HfF4(-111) facet, reaction Hf* + 4 F* + 3 Ga(NMe2)3(g) → Hf vacancy + HfF(NMe2)3(g) + 3 GaF(NMe2)2(g) at a top Hf atom (originally bonded to 6 F), 1.78 nm² cell by ωB97M-V//r²SCAN+rVV10 (remark: r2SCAN+rVV10 missed its lab check on which materials etch) -> overall reaction energy per atom removed 4.29 eV